At the DFT (r2SCAN) level, a Ru-for-Ti substitution (Ru_Ti) in rhombohedral PZT 50/50 (Pb2ZrTiO6) in R3m, rhombohedral (remark: the spin is unsure) shows an unpaired electron count at charge -2 of 0.0, a Ru local moment for q = +3 (PAW sphere) of 0.85 μB, a Ru local moment for q = +2 (PAW sphere) of 1.43 μB, a Ru local moment for q = +1 (PAW sphere) of 2.01 μB, a Ru local moment for q = 0 (PAW sphere) of 1.50 μB and a Ru local moment for q = -1 (PAW sphere) of 0.83 μB. According to DFT (PBEsol), cubic copper (Cu) in Fm-3m, cubic (under a constant hydrostatic pressure of 4 GPa, in tension along [111], other stresses relaxed, stress and strain counted from the hydrostatic state) (remark: past the first instability in r2SCAN) has a true axial stress σt under 12.5% tensile strain of 23.3 GPa, a true axial stress σt under 15% tensile strain of 25.7 GPa, a true axial stress σt under 17.5% tensile strain of 27.4 GPa, a true axial stress σt under 20% tensile strain of 28.6 GPa, a true axial stress σt under 22.5% tensile strain of 29.2 GPa and a true axial stress σt under 25% tensile strain of 29.4 GPa. At the r2SCAN+rVV10 level, the reaction B-N + H2 → B-H + H-N of one molecule with one B-N bond in amorphous SiBCN with 8% H (modelled as Si28B24N54C8H10) (at one 1.46 Å bond picked for a low transition state, with the attacked B bonded to 1 N and 2 C, and the leaving N to 1 B and 2 Si at angles of 98° and 130° to the bond, at the transition state) (remark: the glass is a bond-switching model; the attacked bond doesn't fully break) shows a Bader charge on the attacked B atom of 1.85 e, a Bader charge on the leaving N atom of -2.15 e, a net Bader charge on the reacting molecule's attacking H of -0.46 e and a transferred-H Bader charge of 0.34 e. At the ωB97M-V/SMD//B3LYP-D4 with no outer waters level, aqueous [Zr(SO3)(OH)2(H2O)4] (dodecahedral, singlet, ligand bound by 2 O; ligand, in any protonation state: sulfite) shows an E_HOMO of -9.014 eV, an E_LUMO (possibly a diffuse state) of 0.589 eV, a ΔG_solv (implicit solvent) of -247.1 kJ mol⁻¹ and a net dipole moment of 12.88 D. According to DFT (PBEsol), MoSi2-type Ti2Zn in I4/mmm (r2SCAN structure) has a Fermi velocity averaged over the Fermi surface of 3.11 ×10⁵ m/s. According to r2SCAN with half a core hole, an O atom (neighbours Zn at 2.07 Å (which has 4 O), In at 2.13 Å (5 O), In at 2.14 Å (5 O), In at 2.14 Å (5 O); 2.26 Å from the defect) at an O vacancy (charge +2; the missing O was bonded to 4 In; nearest metals In at 2.3 Å, In at 2.3 Å, In at 2.3 Å, In at 2.5 Å and In at 3.3 Å) in amorphous In-Zn-O with In:Zn = 1:1 (1 eV broadening, energy scale calibrated to ZnO's measured peak) (remark: not checked against measurements; a learned potential made the glass; the structure isn't a minimum in HSE06; includes a lasting rearrangement of the glass) has an absolute height of the 1st of 2 peaks in the oxygen K-edge absorption spectrum of 1.18 Mb and an O K-edge XAS intensity at the top of peak 2 of 2 (as a cross section) of 0.86 Mb. At the DFT (r2SCAN) level, an O atom (bonded to 1 In, 1 Ga and 1 Zn; 3.59 Å from the defect) at an O vacancy holding one H (charge -1; as H on metal; the missing O was bonded to 3 In; nearest metals In at 2.0 Å, In at 2.6 Å, In at 2.9 Å, Zn at 3.1 Å and In at 3.6 Å) in underdense amorphous InGaZnO4 of density 4.75 g/cm³ (remark: such values missed their lab check; a learned potential made the glass; metals trap two of the electrons, and in HSE06 such forms are almost never as stable as charge +1; the sign means little, as η is near 1) shows a ¹⁷O quadrupolar coupling constant C_Q of 5.59 MHz and an asymmetry ηQ of the quadrupole coupling tensor of 0.95. At the r2SCAN ΔSCF on r2SCAN+rVV10 geometries level, an N atom (in C4H12N2Sn; bonded to 2 C and Sn; N-C 1.44 to 1.45 Å, N-Sn 2.02 Å) of reacted Sn(NMe2)4 (split into C4H12Cl2N2Sn (with Cl2 from the slab, with no bond to the surface) and 2 × C2H6N (on Si)) on Cl/Si(100)-(2×1) (1 ML, one Cl per dimer atom) (coverage 0.85 per nm²) (remark: its lab check passed, but had no case like this; other products may be lower) shows a binding energy Eb of the nitrogen 1s level with respect to the vacuum level of the surface without adsorbates (calibrated to one measured line) of 403.51 eV. According to LDA on r2SCAN+rVV10 geometries, a free-standing (100) slab of polar orthorhombic (Pca21) Hf0.5Zr0.5O2 with 4 cation layers (polar axis c, Hf and Zr in alternate planes, with 2 H2O taken up on each face per 26 Å² cell) (remark: not checked against measurements) has an energy measured from the monoclinic (P21/c) bulk and a reservoir of free H2O at 0 K of -125.8 meV per cation and a polymorph energy of the bulk from which the slab was cut, measured from the monoclinic (P21/c) bulk of 43.3 meV per cation. At the ωB97M-V//ωB97X-D3(BJ) level, TiCl4 + SiH2Cl2 → Ti(SiHCl2)Cl3 + HCl (silylation, gas phase) (remark: not checked against measurements) shows an enthalpy change from reactants to products at 298 K of 147.7 kJ mol⁻¹, a Gibbs free energy of reaction at 100 °C and 1 bar of 148.3 kJ mol⁻¹, a Gibbs free energy of reaction at 200 °C and 1 bar of 149.8 kJ mol⁻¹, a Gibbs free energy of reaction at 300 °C and 1 bar of 151.4 kJ mol⁻¹ and a Gibbs free energy of reaction at 400 °C and 1 bar of 153.1 kJ mol⁻¹. At the DFT (r2SCAN) level, O on the N site (O_N) in sinoite (disilicon dinitride oxide) (charge +1) (remark: such values missed their lab check; the frozen core may make Si's shifts 10 to 20% too large) shows a mean initial-state Si 2p binding energy shift of 3 atoms at 1.8 Å from the defect centre, relative to the pristine crystal of 1.52 eV, a mean initial-state Si 2p binding energy shift of 2 atoms at 3.2 Å from the defect centre, relative to the pristine crystal of 0.70 eV and an initial-state shift in Si 2p core-electron binding energy (ΔCEBE) from its perfect-crystal value, for a single atom 3.5 Å from the defect center of 0.69 eV. According to LAK + Boltzmann transport with a constant mean free path, triclinic PbPt2O4 in P-1, triclinic (r2SCAN structure, axes a < b < c) (remark: the same calculation in r2SCAN missed its lab check; so anisotropic that a polycrystal's value can lie far from the mean) has an orientationally averaged weak-field ordinary Hall coefficient at 295 K of 2.61 ×10⁻¹⁰ m³/C. According to CCSD(T)//ωB97X-D3(BJ), gaseous Bi(SH)3 (name: tris(sulfanyl)bismuth) (remark: not checked against measurements) has a vertical ionisation energy (VIE) of 9.12 eV, an adiabatic IE of 8.59 eV, an EA_v of 0.70 eV, an adiabatic EA of 1.51 eV and an anion VDE of 2.82 eV. At the PBEsol + non-self-consistent spin-orbit coupling on rescaled r2SCAN geometries level, a free-standing (110) nanofilm (thickness 1.09 nm) of cubic iridium (Ir) in Fm-3m, cubic (8 atomic layers, with 9.5 N atoms/nm² adsorbed in an ordered layer on the top face, 300 K, current along [001]) (remark: not checked against measurements) shows a Sharvin conductance per unit width of 11.6 G₀/nm, an area-normalized ballistic conductance of 0.831 ×10¹⁵ S/m², a (G_bal/A)/(G_bal/A)_bulk of 0.427 and a fraction of bulk conductivity at the same constant scattering time of 0.168. According to r2SCAN+rVV10, a 6-atom Sb cluster on bare β-Mo2N(001) (lowest form found, unreacted with the surface) (remark: this method missed its lab check; the slab's magnetism may be an artefact) has an energy released per atom when isolated adatoms aggregate into the cluster (positive if exothermic) of -0.54 eV, a mean adsorption energy per atom relative to free atoms (positive = exothermic) of 4.18 eV and an energy cost of dividing into two surface-bound clusters with 3 and 3 atoms of 0.67 eV. According to r2SCAN+rVV10, the reaction Hf(Me2amd)2* + Cl* + H(Me2amd)(g) → Hf(Me2amd)3* + HCl(g) (Me2amd = N,N'-dimethylacetamidinate) at a top Hf atom (originally bonded to 4 O and 3 Cl) on Cl-terminated (-111) surface of monoclinic HfO2 with 9.2 Cl atoms per nm² (1.31 nm² cell) (remark: not checked against measurements; includes the strain of a crowded layer; may include a rearrangement of the surface) has an energy change on ligand uptake of 0.46 eV. At the PBE0-D3(BJ)//ωB97X-D3(BJ) level, the TiCl + I⁻ channel of DEA to gaseous TiClI (remark: not checked against measurements) shows a thermodynamic energy threshold E_thr at 0 K of 0.60 eV. According to scalar-relativistic r2SCAN, a free pair of neutral niobium and rhodium atoms (lowest electronic state found) has an energy separation of the two lowest-lying electronic configurations found at an internuclear distance of 0.35 Å of 0.14 eV, an energy separation of the two lowest-lying electronic configurations found at an internuclear distance of 0.4 Å of 0.10 eV, an energy separation of the two lowest-lying electronic configurations found at an internuclear distance of 0.45 Å of 0.33 eV, an energy separation of the two lowest-lying electronic configurations found at an internuclear distance of 0.5 Å of 0.08 eV, an energy separation of the two lowest-lying electronic configurations found at an internuclear distance of 0.6 Å of 0.32 eV and an energy separation of the two lowest-lying electronic configurations found at an internuclear distance of 0.7 Å of 0.10 eV. At the DFT (r2SCAN) level, tungsten impurity at the (11-24)[1-100] symmetric tilt boundary in hexagonal close-packed ruthenium (substituting for Ru 1.8 Å from the boundary plane, one solute atom per 0.65 nm²) (remark: this method missed its lab check) shows a solute binding energy relative to a substitutional site in bulk Ru, negative if bound of -0.10 eV. According to HSE06+D3(BJ)//r2SCAN+rVV10, a 6-atom tungsten cluster supported on monolayer PtSe2 in the 1T phase (lowest form found, unreacted with the surface) (remark: the same calculation in r2SCAN+rVV10 missed its lab check; a larger cell may hold a lower, longer shape; rests on an intact structure that is metastable against reacting with the surface) has a mean adsorption energy per atom relative to free atoms (positive = exothermic) of 5.18 eV and an energy cost of dividing into two surface-bound clusters with 4 and 2 atoms of 5.76 eV. According to HSE06 on r2SCAN geometries, the I2 stacking fault on (0001) in SiC in P63mc (repeated every 50 Å) has a calculated bandgap narrowing of 0.324 eV, a VBM shift relative to the perfect crystal of 0.040 eV, a conduction band minimum relative to that of the pristine bulk of -0.284 eV and a calculated Eg without the fault of 3.160 eV. According to r2SCAN ΔSCF on r2SCAN+rVV10 geometries, a C atom (in C5H2F6O2; bonded to O and 2 C, and to C of the surface) of reacted hexafluoroacetylacetone (enol) (turned into C6H5F6O2 (with CH3 from the slab, on Si)) on CH3-functionalized a-SiO2 with 4.1 Si-CH3 sites per nm² (coverage 0.69 per nm²) (remark: its lab check passed, but had no case like this; one small patch, and a learned potential made the glass; other products may be lower) has a binding energy Eb of the carbon 1s level with respect to the vacuum level of the surface without adsorbates (calibrated to one measured line) of 292.93 eV. At the r2SCAN-D4//ωB97X-D3(BJ) level, gaseous PdF4 (name: palladium tetrafluoride) (remark: not checked against measurements; the double hybrid and the other functionals disagree) shows a vertical ionisation energy (VIE) of 12.38 eV. At the DFT (r2SCAN) level, Cl_O in amorphous In-Ga-Zn-O (In:Ga:Zn = 1:3:6) (at an O site originally bonded to Ga at 1.83 Å, Zn at 1.94 Å, Zn at 1.94 Å, Zn at 2.40 Å, Fermi level at the conduction band minimum, against ½Cl2 and ½O2) (remark: a learned potential made the glass; not checked against measurements; one site in one model) shows a defect formation energy, q = +1 of 2.02 eV.